First-principles data

Q: What does SOGGA11 give for tetragonal CaTiO3 perovskite (-1.5% [110] uniaxial strain)?
A: The computed bandgap is 2.34 eV.
Experiment gives unstrained CaTiO3 (orthorhombic, Pnma) a band gap of 3.6 eV.

Task: estimate the HSE06 result for Mo4Au3O12 [Im-3] (on the lattice of Mo4Cu3O12).
Answer: computed bandgap 0.00 eV

Task: estimate the HSE06 result for Ni2AgCu5 [Pmm2] (-1% [100] uniaxial strain).
Answer: computed bandgap 0.00 eV

Q: What does GW (G0W0 from PBE) give for ScGaAlN3 [P3m1] (+5.4% [0001]/[11-20] shear strain)?
A: The computed bandgap is 2.37 eV.

Task: estimate the r²SCAN+D3(BJ) result for Se [C2/c].
Answer: computed bandgap 0.69 eV
Experiment gives Se (P3121) a band gap of 1.79 eV.

Task: estimate the HSE06+D3(BJ) result for Sc2Bi2Sb2S9 [Cm].
Answer: computed bandgap 1.63 eV

Q: What does rVV10 give for C7H5Br2NO2 [P-1] (under 3 GPa pressure)?
A: The computed bandgap is 2.42 eV.

Task: estimate the HSE06 result for CaTiP2O8 [C2/m] (+2.4% biaxial strain in the (100) plane).
Answer: computed bandgap 4.03 eV

Task: estimate the HSE06 result for ZnMoN2 [P-6m2].
Answer: computed bandgap 0.00 eV

Q: What does HSE06 give for Ag2ZnSiS2Te2 [Fmm2]?
A: The computed bandgap is 0.72 eV.

Q: What does rVV10 give for C2H6Zn [P21/c] (under 1 GPa pressure)?
A: The computed bandgap is 4.08 eV.

Task: estimate the HSE06 result for Cu2AgIn4 [R-3m].
Answer: computed bandgap 0.00 eV

Q: What does RS-DDH give for C2CdN2 [P42/mnm]?
A: The computed bandgap is 7.45 eV.

Q: What does r²SCAN50 give for kiddcreekite Cu6SnWS8?
A: The computed bandgap is 4.38 eV.

Task: estimate the B3LYP result for TiSnPtSe6 [P312] (at 6 GPa) (remark: doubtful: the k-points may have missed a band edge, or a crossing of bands).
Answer: computed bandgap 0.48 eV

Task: estimate the HSE06 result for PdAgZnCd [F-43m].
Answer: computed bandgap 0.00 eV